Computed values

With HISS, we obtain for near-interface Ga_Hf in an a-HfO2/a-InGa3Zn2O8 stack (1.5 Å from interface 2 in a-HfO2, coordinated by 6 O) (remark: one site in one model; a metastable level in HSE06; includes a wider rearrangement of the stack; involves a charge at which the stack's own anions bond to each other; the same calculation in HSE06 missed its lab check) a defect level (+1/0) above E_V of a-InGa3Zn2O8 of 1.92 eV.